Computed values

We ran r²SCAN+rVV10 on a single Zr adatom on bare AlN(10-10) (remark: the program warned about an electronic state) and found that its distance to the nearest N atom (at the easiest hop's saddle) is 1.91 Å, its height above the clean surface's outermost atom (at the easiest hop's saddle) is 1.82 Å, its Bader charge (at the easiest hop's saddle) is 0.92 e and its magnitude of its Hirshfeld spin moment (at the easiest hop's saddle) is 0.82 μB. When a Hf atom (bonded to 5 O at 1.95 to 2.43 Å; 4.1 Å from the defect's centre; 2.7 Å into the monoclinic HfO2(001) from the electrode's outer plane) at a Ti vacancy (in the electrode's outer plane) in a stack of monoclinic HfO2(001) film with Ti3AlC(001) top and bottom electrodes is calculated with PBEsol ΔSCF on r²SCAN geometries (remark: atoms' shifts narrowly missed their lab check; one small model of the interface; atoms move off their sites; the stack's own moments are left out; a final state screened by an electron from the metal, up to 1 eV under the poorly screened one; the oxide's binding energies are probably too high), the difference of the Hf 4f binding energy from that of gaseous HfF4 (the solid's counted from the Fermi level, and the gas's from the vacuum level) is -8.97 eV. We ran RPBE on O at a vacancy of Cu near Cu on Al's site in Cu2Al3 (P-3m1) (replacing one 1a Al atom) (remark: not checked against measurements) and found that its formation energy relative to that of interstitial O next to a vacancy of Al, vacancy on the 1a Al site is -0.89 eV. When the gas-phase dissociative ionization e⁻ + SbMe2(OSiMe3) → SbMe(OSiMe3) + CH3⁺ + 2 e⁻ is calculated with ωB97M-V//ωB97X-D3(BJ) (remark: not checked against measurements), the thermochemical threshold energy at 0 K is 12.27 eV. When Co_Al in luzonite Ga3AlAs4 (P-43m) (chemically ordered alloy) is calculated with DFT (r2SCAN), the unpaired electrons (charge 0) is 2, the unpaired electrons (charge -1) is 3, the local moment on the Co atom (charge 0, in its PAW sphere) is 1.81 μB and the local moment on the Co atom (charge -1, in its PAW sphere) is 2.22 μB. When Ga2O3 (R-3c) (corundum-type structure, in shear on (0001) along [2-1-10], other stresses relaxed) is calculated with DFT (r2SCAN), the true shear stress (at 1.4% shear strain) is 1.20 GPa, the true shear stress (at 3.5% shear strain) is 2.92 GPa, the true shear stress (at 7% shear strain) is 5.65 GPa, the true shear stress (at 10.5% shear strain) is 7.98 GPa, the true shear stress (at 12.2% shear strain) is 8.91 GPa and the true shear stress (at 14% shear strain) is 9.56 GPa. We ran ωB97M-V//ωB97X-D3(BJ) on the gas-phase dissociative electron attachment e⁻ + RhCp(CO)(thf) → Rh(CO)(thf) + Cp⁻ (thf: tetrahydrofuran) (remark: not checked against measurements) and found that its thermochemical threshold energy at 0 K is 1.07 eV. We ran G0W0@ωB97X-D3(BJ)//ωB97X-D3(BJ) on gaseous SnH3(NHtBu) (name: (tert-butylamido)trihydridotin) (remark: not checked against measurements) and found that its binding energy of occupied level 2 (counted from the highest, with levels of like energy grouped) is 11.2 eV, its binding energy of occupied level 3 (counted from the highest, with levels of like energy grouped) is 11.7 eV, its binding energy of occupied level 4 (counted from the highest, with levels of like energy grouped) is 12.1 eV, its binding energy of occupied level 5 (counted from the highest, with levels of like energy grouped) is 12.4 eV, its binding energy of occupied level 6 (counted from the highest, with levels of like energy grouped) is 13.2 eV and its binding energy of occupied level 7 (counted from the highest, with levels of like energy grouped) is 13.2 eV. When the reaction Hf* + 4 Cl* + Hacnac(g) → Hf vacancy + HfCl3(acnac)(g) + HCl(g) (acnac = 4-iminopent-2-en-2-olate) at a top Hf atom (originally bonded to 4 O and 3 Cl) on chlorinated m-HfO2(-111), Cl areal density 9.2 × 10¹⁴ cm⁻² (lateral cell area of 1.31 nm²) is calculated with RPBE//r²SCAN+rVV10 (remark: r2SCAN+rVV10 missed its lab check on which materials etch; includes the strain of a crowded layer; may include a rearrangement of the surface), the overall reaction energy per atom removed is -2.52 eV. When Al on La's site next to a vacancy of O in hexagonal La2O3 (P-3m1) (charge -1, spin 1/2, on the O site with 4 La at a mean 2.39 Å, about Cs symmetry, nucleus: La with 6 O at 2.38 to 2.84 Å, with the most spin, mean of 2 alike) is calculated with hybrid DFT (HSE06) (remark: hardly checked against measurements for such a metal; the orbital term is left out, and may be large; the isotropic part lacks core polarization), the isotropic ¹³⁹La hyperfine coupling a is 72.6 MHz and the axial ¹³⁹La hyperfine coupling b (A∥ = a + 2b) is 14.0 MHz. When a C atom (bonded to H, 2 C and Mg; one of 2 alike) of intact adsorbed MgCp2 on uncovered (110) face of tungsten (adsorption density 0.88 nm⁻²) is calculated with r²SCAN+rVV10 (remark: partly dissociated, with a bond stretched by over 18%), the bond length C-H is 1.09 Å, the shortest bond length C-C is 1.37 Å, the longest bond length C-C is 1.47 Å, the bond length C-Mg is 2.25 Å and the height above the adsorbate-free surface's top heavy atom is 3.5 Å. When a Zn atom (with a share of the trapped electrons; neighbours O at 1.93, 2.08 and 2.13 Å; nearest metal Zn at 2.46 Å; 1.64 Å from the defect) at an O vacancy with one H 2.7 Å away (charge -1; as H on metal; the missing O was bonded to 1 In and 3 Zn; the metals nearest to the vacant site are Zn at 1.6 Å, Zn at 1.8 Å, In at 2.0 Å, Zn at 2.2 Å and Zn at 3.1 Å) in amorphous In-Ga-Zn oxide (In:Ga:Zn = 5:1:6) is calculated with HSE06 ΔSCF on r²SCAN geometries (remark: not checked against measurements; a learned potential made the glass; it may ionize in a larger cell; metals trap two of the electrons, and in HSE06 such forms are almost never as stable as charge +1; without the cell's charged background, about 0.2 eV higher per unit of positive charge), the core-level Zn 2p binding-energy shift (relative to its element's mean in the defect-free film) is -0.34 eV. When Mg on Sc's site next to interstitial H in cubic Sc2O3 (Ia-3) (charge 0, C1 symmetry, local vibrational mode: the highest of 3, mainly a stretch of O-H) is calculated with PBEsol at r²SCAN's lattice (remark: rough, as the stretch pulls hard on its neighbours), the harmonic wavenumber is 2546 cm-1. When an In atom (bonded to 5 O; to 6 O without the defect; 1.93 Å from the defect) at an O vacancy (charge 0; the missing O was bonded to 1 In, 1 Ga and 1 Zn; nearest metals Ga at 1.6 Å, Zn at 1.6 Å, In at 1.9 Å, Ga at 3.5 Å and Ga at 3.6 Å) in amorphous phase of InGaZnO4 (3 K/ps quench) is calculated with HSE06 on r²SCAN geometries (remark: such values missed their lab check, which had only other elements; a learned potential made the glass), the quadrupole coupling C_Q of ¹¹⁵In is -101 MHz. We ran r²SCAN on HSE06 geometries on In on Sn's site in rutile SnO2 (P42/mnm) (charge +1, spin 1, about C2v symmetry, nucleus: Sn with 6 O at 2.01 to 2.18 Å, 2.18 Å from the atom with the most spin, mean of 2 alike) and found that its net spin on the atom (in its Voronoi cell) is -0.007 electrons. When an ordered monolayer of the sulfonic acid C4H10O3S (R-SO3H → RSO3* + ½ H2, R = butyl) on clean Au(111) single-crystal surface is calculated with rev-vdW-DF2 (remark: this kind of calculation missed its lab check; without the herringbone reconstruction), the packing density with the lowest energy per molecule (out of 3.43, 3.92 and 4.58) is 4.58 molecules/nm². When interstitial F in amorphous Ga-Zn oxide (Ga:Zn = 5:1) (Fermi level at the conduction band minimum, against ½F2) is calculated with HISS (remark: a learned potential made the glass; not checked against measurements), the standard deviation over sites of the formation energy (charge -1) is 0.18 eV. When the band of the rock of CH3 bonded to Si (the 2nd highest in wavenumber of 3 such; one mode per cell) at the reacting site after the step O-H* + SiMe3(OEt) → O-SiMe2(OEt)* + CH4 on hydroxylated (101) face of α-cristobalite SiO2 with 4.9 OH nm⁻² present as single silanols (lateral cell size 1.6 nm²) is calculated with DFT-PBEsol (remark: not checked against measurements; the product may have lower forms; rough, from few k-points), the infrared intensity (per cell, summed over both in-plane directions) is 0.1 km/mol. We ran r²SCAN+rVV10 on a single Al adatom at a B-type step on Al(111) with Ni in every other edge site (remark: this method missed its lab check on barriers; the adatom is metastable, as it's lower once it enters or rearranges the surface; the clean slab's structure differs between functionals; the added element's arrangement is assumed) and found that its hopping barrier along the step's foot is 0.673 eV. When one hydrogen atom introduced into the amorphous W36Si14N50 structure (in one cell, at the most stable site, with nearby atoms N 1.03, Si 2.31, W 2.59 Å away, without zero-point energy) is calculated with RPBE on rescaled r²SCAN geometries (remark: not checked against measurements; a learned potential made the glass), the solution energy at the most stable site (per atom, from H2 gas) is -0.23 eV. We ran harmonic transition-state theory on RPBE//rev-vdW-DF2 on the reaction Rh(cod)(Cp)* → Rh(cyclo[CCHCHCHCH])(cod)* + H* on Rh(211) precovered with 11.2 H per nm² (1.78 nm² cell, cod: 1,5-cyclooctadiene) (remark: may be too fast, as any rise to the separated fragments isn't counted) and found that its log10 of the reaction probability per collision from the gas (300 °C, if the layer doesn't block it) is -25.4. We ran r²SCAN on r²SCAN+rVV10 geometries on a surface O atom (bonded to 3 Ir, and to Al of the adsorbate; 0.1 Å above the adsorbate-free surface's top heavy atom) beside intact adsorbed AlMeCl2 on 0.25 ML O(fcc)/Ir(111)-(2×2) (adsorption density 0.98 nm⁻²) (remark: at best metastable, as a reacted form is lower) and found that its Bader charge of O (ground state) is -1.15 e and its Bader charge of O (with the core hole, counting its charge) is -0.81 e. When an O atom (bonded to 1 In, 1 Ga and 2 Zn; 3.13 Å from the defect) at an O vacancy holding two H (charge 0; as two H on metals; the missing O was bonded to 1 Ga and 3 Zn; nearest metals Ga at 1.6 Å, Zn at 2.1 Å, Zn at 2.2 Å, Zn at 2.7 Å and Zn at 3.4 Å) in amorphous In-Ga-Zn-O (In:Ga:Zn = 1:3:6) is calculated with LAK on r²SCAN geometries (remark: such values missed their lab check; a learned potential made the glass), the quadrupole coupling C_Q of ¹⁷O is 3.45 MHz. We ran RPBE on a silicon dangling bond with three carbon back bonds near the interface between SiO2 and the polar surfaces of 4H-SiC (0.8 Å into the 4H-SiC from interface 1, the Si face, (0001), of 4H-SiC against SiO2, total charge 0, reaction: Si• + HF → Si-F + H) (remark: one path at one site in one model; not checked against measurements) and found that its reaction energy from separated reactants to separated products is 0.53 eV.